Simulation summary

galena (PbS), Rh incorporated on the Pb sublattice; r2SCAN+rVV10; distance between Rh and its nearest neighbor S in the +1 charge state 2.47 Å; Rh displacement from the ideal lattice site, charge state +1 0.01 Å; distance between Rh and its nearest neighbor S in the 0 charge state 2.47 Å; Rh displacement from the ideal lattice site, charge state 0 0.03 Å; distance between Rh and its nearest neighbor S in the -2 charge state 2.33 Å; Rh displacement from the ideal lattice site, charge state -2 1.45 Å